Ru2Rh3Pt3 in Immm by r2SCAN meta-GGA => ratio of absorption cross-section to particle volume for a small sphere suspended in water at wavelengths of 400 to 700 nm 7.0 μm²/μm³, ratio of absorption cross-section to particle volume for a small sphere suspended in water at wavelengths of 700 to 1350 nm 1.4 μm²/μm³